Computed values

Crystal & Symmetry & Case & Functional & Remark & Result \\
\hline
zinc-blende ZnS & F-43m & Ag on Zn's site next to a vacancy of S, charge +1, atom: S with 3 Zn at 2.28 to 2.31 Å and 1 Ag at 2.42 Å, 2.4 Å from the defect & PBEsol ΔSCF on r²SCAN geometries & such values missed their lab check, which had only other elements & S 2p binding energy shift with respect to the pristine bulk -0.02 eV \\
2H-MoS2 & P63/mmc & Nb on Mo's site, 2H polytype, at the measured lattice, charge -1, atom: S with 2 Mo at 2.41 Å and 1 Nb at 2.44 Å, 2.4 Å from the defect & r²SCAN ΔSCF & such values missed their lab check, which had only other elements & S 2p binding energy shift with respect to the pristine bulk -0.66 eV; initial-state S 2p binding-energy shift with respect to the pristine crystal -0.70 eV; final-state term of the S 2p CLS (referenced to the defect-free bulk) 0.04 eV \\
zinc-blende GaP & F-43m & S on P's site next to Zn on Ga's site, charge 0, atom: S with 3 Ga at 2.40 to 2.41 Å and 1 Zn at 2.49 Å, part of the defect & HSE06 ΔSCF on r²SCAN geometries & such values missed their lab check, which had only other elements; one k-point can split like atoms by about 0.3 eV & S 2p binding energy minus that of sulfur substituting for phosphorus in charge state +1 -0.51 eV \\
monoclinic hafnium dioxide & P2$_1$/c & titanium substituting for hafnium next to sulfur substituting for oxygen (TiHf–SO), charge 0, on the O site with 4 Hf at 2.14 to 2.25 Å, atom: S with 1 Ti at 2.29 Å, 3 Hf at 2.48 to 2.49 Å and 6 O at 2.72 to 2.93 Å, part of the defect & r²SCAN ΔSCF & such values missed their lab check, which had only other elements & S 2p binding energy minus that of sulfur substituting for oxygen in charge state 0 0.33 eV; initial-state term of ΔE$_B$(S 2p) (reference: S on the O site, defect charge 0) 0.37 eV; core-hole screening contribution to the S 2p binding-energy shift with respect to substitutional S_O with charge 0 -0.04 eV \\